r2SCAN run on Ti3SiO in Cmcm, (130) surface, ending in Si over Ti finished: WF = 3.9 eV
r2SCAN run on Ni2CuAl3(0 0 1) in P4/mmm, terminated by Al over Ni, Al and Ni finished: WF = 3.9 eV